Computed values

At the rev-vdW-DF2 level, cyclo[CH2CH2CH2CHCH] on the Al-terminated (110) surface of D0₂₃ ZrAl3 shows a shortest bond from adsorbate C to surface Al of 2.00 Å and a longest C-C bond length within the adsorbate of 1.57 Å.
At the rev-vdW-DF2 level, CCCC(C)O adsorbed on Al/Cu-terminated θ-CuAl2(101) shows a shortest bond from adsorbate C to surface Al of 1.97 Å, a shortest bond from adsorbate C to surface Cu of 2.06 Å, a shortest bond from adsorbate O to surface Al of 1.79 Å, a longest C-C bond length within the adsorbate of 1.44 Å and a C-O bond length within the adsorbate of 1.34 Å.
At the rev-vdW-DF2 level, cyclo[C(CHCH2)CHCHCHCH] adsorbed on Al-terminated Ni2Al3(10-11) shows a shortest bond from adsorbate C to surface Al of 2.08 Å and a longest C-C bond length within the adsorbate of 1.51 Å.
According to rev-vdW-DF2, CH3C(C)NC on Al/Co-terminated CoAl(110) with 14.3 preadsorbed Al atoms/nm² (supercell area of 0.91 nm²) has a shortest bond from adsorbate C to surface Al of 1.96 Å, a longest C-N bond length within the adsorbate of 1.38 Å, a longest C-C bond length within the adsorbate of 1.51 Å and a C-H bond length within the adsorbate of 1.10 Å.
At the rev-vdW-DF2 level, CH3 on CH3O-covered, Al-terminated Al3Ta(110) (CH3O coverage 8.6 nm⁻²) (supercell area of 1.4 nm²) (remark: the surface itself rearranges; the layer rearranges into a higher form than its reference, and a lower one may exist; the layer has a lower arrangement that the search missed) shows a shortest bond from adsorbate C to surface Al of 2.01 Å and a C-H bond length within the adsorbate of 1.10 Å.
According to rev-vdW-DF2, CHCHCHCHC adsorbed on Al/Cu-terminated η2-CuAl(001) (axes b < c < a) has a shortest bond from adsorbate C to surface Al of 1.94 Å, a shortest bond from adsorbate C to surface Cu of 2.16 Å, a longest C-C bond length within the adsorbate of 1.45 Å and a longest C-H bond length within the adsorbate of 1.10 Å.
At the rev-vdW-DF2 level, CH3C(CH3)NH adsorbed on Al-terminated NiAl(100) shows a shortest bond from adsorbate C to surface Al of 2.13 Å, a shortest bond from adsorbate N to surface Al of 1.96 Å, a C-C bond length within the adsorbate of 1.53 Å and a C-N bond length within the adsorbate of 1.52 Å.